| formula | case | theory | remark | result |
|---|---|---|---|---|
| (101)-oriented alpha-cristobalite SiO2 with a silanol number of 4.9 OH/nm2 (all single silanols) | reaction O-H* + GeMe4 → O-GeMe3* + CH4 (first ligand exchange), A_cell = 1.63 nm² | transition-state theory on r²SCAN+rVV10 | this method missed its lab check on barriers | log10(r/s⁻¹) per free site from the gas at 1 Torr and 100 °C -14.7; log10(r/s⁻¹) per free site from the gas at 1 Torr and 200 °C -11.3; log10(r/s⁻¹) per free site from the gas at 1 Torr and 300 °C -9.1; log10(r/s⁻¹) per free site from the gas at 1 Torr and 400 °C -7.6; log_10 k(100 °C) for barrier crossing by the adsorbed reactant (k in s⁻¹) -9.3; log_10 k(200 °C) for barrier crossing by the adsorbed reactant (k in s⁻¹) -4.9 |
| pseudomorphic Si0.5Ge0.5(001)-2×1 on the Si lattice (−2.0% strain), with co-adsorbed H on sites surrounding the reaction site | reaction SiH2Cl2(g) → SiH2Cl* + Cl* (dissociative adsorption) at the two atoms of one dimer (bare Ge and bare Ge), in-plane supercell area 2.36 nm² | transition-state theory on HSE06-D3(BJ)//r²SCAN+rVV10 | r2SCAN+rVV10 missed its lab check on barriers; one random arrangement of the alloy | log10(rate/s⁻¹) per free site from the gas at 1 Torr, 400 °C 1.9; log10(rate/s⁻¹) per free site from the gas at 1 Torr, 600 °C 1.8; log10(rate/s⁻¹) per free site from the gas at 1 Torr, 800 °C 1.8; log10(rate/s⁻¹) per free site from the gas at 1 Torr, 1000 °C 1.9; base-10 logarithm of the rate constant (s⁻¹) at 400 °C, with the adsorbed state as the initial state 8.6; base-10 logarithm of the rate constant (s⁻¹) at 600 °C, with the adsorbed state as the initial state 9.4 |
| clean Si(001)-2×1 | reaction Si3H8(g) → SiH(SiH3)2* + H* (dissociative adsorption) at the two atoms of one dimer (bare Si and bare Si), 2.36 nm² cell | transition-state theory on RPBE//r²SCAN+rVV10 | r2SCAN+rVV10 missed its lab check on barriers | log10(rate/s⁻¹) per free site from the gas at 1 Torr, 400 °C -1.7; log10(rate/s⁻¹) per free site from the gas at 1 Torr, 600 °C -1.1; log10(rate/s⁻¹) per free site from the gas at 1 Torr, 800 °C -0.7; log10(rate/s⁻¹) per free site from the gas at 1 Torr, 1000 °C -0.4 |
| β-Si3N4(0001) surface with 6.0 NH2 groups and 6.0 NH groups per nm² | etch step (*N)2(*NH)Si(OCH3) + H2O(g) → (*N)2Si(OCH3)(OH)···*NH2 (H2O adding across the Si-N back bond (to *NH)), A_cell = 1.50 nm² | transition-state theory on HSE06-D3(BJ)//r²SCAN+rVV10 | r2SCAN+rVV10 missed its lab check on barriers | log10(r/s⁻¹) for barrier crossing per vacant site from the gas at 1 Torr and 25 °C -23.6; log10(r/s⁻¹) for barrier crossing per vacant site from the gas at 1 Torr and 250 °C -12.8; log10(r/s⁻¹) for barrier crossing per vacant site from the gas at 1 Torr and 600 °C -7.0; log10 of the forward rate constant (s⁻¹) at 25 °C, starting from the adsorbed reactant -20.6; log10 of the forward rate constant (s⁻¹) at 250 °C, starting from the adsorbed reactant -6.9; log10 of the forward rate constant (s⁻¹) at 600 °C, starting from the adsorbed reactant 0.4 |